DFT results

According to PBEsol ΔSCF on r2SCAN+rVV10 geometries, a surface Hf atom (bonded to 6 O, and to O of the adsorbate; 1.6 Å below the adsorbate-free surface's top heavy atom) beside the adsorbed product of the step Ru(chd)(CO)3 → Ru(chd)(CO)2* + CO (chd = 1,3-cyclohexadiene) on hydroxylated monoclinic HfO2(-111), with 2.3 terminal OH and 2.3 bridging OH per nm² (coverage 0.76 per nm²) (remark: its lab check passed, but had no case like this; its calibration, in a metal, may not carry over; the product may have lower forms; less sure for a transition metal in a compound) has a binding energy E_b of the hafnium 4f7/2 level with respect to the vacuum level of the surface without adsorbates (calibrated to one measured line) of 21.26 eV.